amorphous LaNbO<sub>4</sub> deposited on GaN
functional: r2SCAN with hybrid band edges
remark: a learned potential made the glass; this method failed a lab check: barrier for electrons
electron barrier: 1.34 eV

WSe2 on Mo0.75W0.25S2
functional: r2SCAN+rVV10 with HSE06 band edges
remark: this method failed a lab check: barrier for holes
hole barrier from the lower sheet into the upper: -0.905 eV

Pt(111)/ZnO<sub>2</sub>H<sub>2</sub>(010)
functional: r2SCAN+rVV10 with HSE06 band edges
remark: this method failed a lab check: a barrier's change between two metals on one substrate
electron barrier: 1.90 eV
hole barrier: 3.03 eV

HfC(100)/RuSi(100)
functional: r2SCAN+rVV10
shortest distance across: 2.01 Å
interface dipole: -0.412 eV

Ni<sub>3</sub>Sn<sub>4</sub>(100)/Sc<sub>2</sub>Se<sub>3</sub>(001)
functional: r2SCAN+rVV10
shortest distance across: 2.27 Å
interface dipole: -0.258 eV

V4MoMn (P4/mmm)
functional: r2SCAN meta-GGA
density: 7.32 g/cm³
energy above competing phases: 28 meV/atom
cohesive energy: 4.69 eV/atom
states at Fermi level: 0.91 per eV per atom

Pbam Bi2Al4O9(001) on F-43m ZnS(110)
functional: r2SCAN+rVV10 with HSE06 band edges
valence offset (film less substrate): -0.923 eV
conduction offset (film less substrate): -0.467 eV

TaN(10-11) (P-62m)/Cd<sub>2</sub>GeAs<sub>4</sub>(001)
functional: r2SCAN+rVV10
remark: this method failed a lab check: work of separation
work of separation: 1.38 J/m²

Xe(100)/P(010)
functional: r2SCAN+rVV10
work of separation: 0.164 J/m²
shortest distance across: 3.99 Å
interface dipole: -0.0653 eV

TaC(100)/LuNbO<sub>4</sub>(110)
functional: r2SCAN+rVV10
remark: this method failed a lab check: work of separation
work of separation: 1.10 J/m²

Al0.4375Ga0.5625Sb/AlSb on In0.3125Ga0.6875Sb(001)
functional: HSE06 + spin-orbit coupling
electron barrier from the first layer into the second: 0.200 eV
hole barrier from the first layer into the second: 0.293 eV
theoretical first layer's gap: 0.914 eV
theoretical second layer's gap: 1.41 eV

P63/mcm Y5Ge3(10-10) on Pnma LaAsTe(101)
functional: r2SCAN+rVV10
shortest distance across: 2.68 Å
interface dipole: -0.797 eV

PdAs<sub>2</sub>(110)/TiSi(110)
functional: r2SCAN+rVV10
work of separation: 2.02 J/m²
shortest distance across: 2.35 Å
contact potential: 0.751 eV

NiAl(110)–Ti<sub>2</sub>N(110) interface
functional: r2SCAN+rVV10
work of separation: 2.90 J/m²
work of adhesion (at most twice the metal's surface energy): 2.90 J/m²
spacing: 1.76 Å

Cu(001)–YF<sub>3</sub>(111) interface
functional: r2SCAN+rVV10 with HSE06 band edges
electron barrier: 3.95 eV

Pm-3m Ni3Ge(100) on Cmc21 Bi2GeO5(100)
functional: r2SCAN+rVV10
remark: this method failed a lab check: work of separation
work of separation: 2.18 J/m²

Y<sub>2</sub>MoO<sub>6</sub>(010)/monoclinic BiVO<sub>4</sub>(010) interface
functional: r2SCAN+rVV10 with HSE06 band edges
valence offset (film less substrate): -0.290 eV
conduction offset (film less substrate): -0.0974 eV

vertical MoSTe/SbI<sub>3</sub> heterostructure of monolayers
functional: HSE06 with r2SCAN's spin-orbit shift
theoretical lower sheet's gap: 2.42 eV
theoretical upper sheet's gap: 1.49 eV

NaCl(100)/Rb<sub>2</sub>PtS<sub>2</sub>(001) interface
functional: r2SCAN+rVV10 with HSE06 band edges
valence offset (film less substrate): -4.75 eV
conduction offset (film less substrate): -0.471 eV

Re(0001)/Au(111)
functional: r2SCAN+rVV10
work of separation: 3.24 J/m²
shortest distance across: 2.70 Å
contact potential: -0.298 eV

BiSnLa (No. 63)
functional: r2SCAN meta-GGA
bulk modulus: 54 GPa

CsF(100)/BaSnO<sub>3</sub>(100) interface
functional: r2SCAN+rVV10 with HSE06 band edges
valence offset (film less substrate): -2.34 eV
conduction offset (film less substrate): 2.42 eV

K0.5Ag0.5NbO3/BiScO3 on BiScO3(001)
functional: a dielectric-dependent hybrid + spin-orbit coupling
hole barrier from the first layer into the second: -0.231 eV
theoretical first layer's gap: 2.71 eV
theoretical second layer's gap: 3.49 eV

vertical PtSe<sub>2</sub>/GaSe heterostructure of monolayers
functional: r2SCAN+rVV10 with HSE06 band edges
electron barrier from the lower sheet into the upper: -0.695 eV